| formula | space group | system | functional | remark | result |
|---|---|---|---|---|---|
| Sc₃BC₃ (110) | #123 | 7.0 Å film | PET-OMat-S (machine-learned potential) | - | γ_surf 1.10 J/m^2 |
| PtNbSi (010) | #62 | 9.5 Å film | r2SCAN+SOC | - | vacuum work function 4.65 eV |
| Ga₂Rh₄Mg₅ | #2 | - | PBEsol | - | D(E) averaged from about 0.4 eV below to about 0.4 eV above EF 0.270 states/eV per atom |
| HfCu₂Se₃ | #11 | - | r2SCAN+D3(BJ) | - | CBM effective mass 0.50 m_e |
| RhZrHf₄ (110) | #123 | 4.5 Å film | PBEsol | - | γ_surf 1.69 J/m^2 |
| Pb₆Se₅Te | #164 | Na_Pb (site 1 of 3), 1 in 18 | optB88-vdW | doubtful: it includes the strain energy of another functional's geometry | substitutional energy -0.53 eV |
| AlIn₃AsSb₃ | #38 | Pb_Al, 1 in 4 | MS1 | - | calculated gap between the highest occupied and lowest unoccupied levels 0.000 eV |
| AlPd₃Sr₂Si₄ | #21 | Ag_Pd (5-fold site), 1 in 9 | PBEsol | - | D(E) averaged from about 0.4 eV below to about 0.4 eV above EF 0.373 states/eV per atom |